Simulation summary

With rev-vdW-DF2, we obtain for the band of the bend of OH bonded to Si (mixed with the Si-O stretch of OH bonded to Si; motion of the slab's own bonds; 2 modes per cell) at the reacting site before the step O-HfI3* + H2O → O-HfI2(OH)* + HI (earlier: HfI4 binds at O-H and loses I as HI) on low-cristobalite SiO2(101) (single-silanol coverage: 4.9 nm⁻²) (1.6 nm² cell) (remark: such values missed their lab check in r2SCAN+rVV10) a harmonic freq. (intensity-weighted avg.) of 852 1/cm.